| compound | space group | system | functional | remark | surface energy σ [J/m^2] |
|---|---|---|---|---|---|
| Ti3Fe2Al(101) slab | P4/mmm | 5.6 Å film | r²SCAN | - | 2.45 |
| Al2GeS(110) slab | I-42d | 3.9 Å film | HSE | doubtful: it includes the strain energy of another functional's geometry | 0.54 |
| La2PdAl6(10-10) slab | P-3m1 | 15.7 Å film | GGA-PBEsol | - | 1.08 |
| Sr3Cu4Al2(110) slab | C2/m | 12.0 Å film | HISS | doubtful: it includes the strain energy of another functional's geometry | 0.93 |
| CaMg2Cu4(100) slab | I4/mmm | 13.1 Å film | r2SCAN+rVV10 | doubtful: it includes the strain energy of another functional's geometry | 1.40 |
| ordered In0.5Al0.5P(110) slab | I-42d | 8.0 Å film | PET-MAD-S 1.6 (machine-learned potential) | - | 0.85 |
| Mg3Ru(100) slab | I4/mmm | 10.2 Å film | PET-OMat-S (machine-learned potential) | doubtful: the cell's symmetry or starting geometry may have kept it from a lower structure | 0.95 |
| Fe5Co4Pd(101) slab | P4/m | 10.4 Å film | EAM (force field) | - | 1.99 |